First-principles data

WC gives Fe2CoNiB2 [#42] a calculated band gap of 0.00 eV.

PBE gives LuYCo4 [#216] (non-spin-polarized) an a of 7.053 Å, a calculated density of 9.460 g/cm³ and a ⟨dNN⟩ of 2.633 Å.